DFT results

crystal; symmetry; system; method; result
C2H4N2Te2; P21/c; lattice fixed to that of C2H4N2Se2; r2SCAN+D3(BJ); direction-averaged hole mass m_h (harmonic mean) 0.793 m_0
RuCoNiSi6; Imm2; P = 3 GPa; r2SCAN+rVV10; average DOS within approximately ±0.2 eV of the Fermi level 0.304 states/eV per atom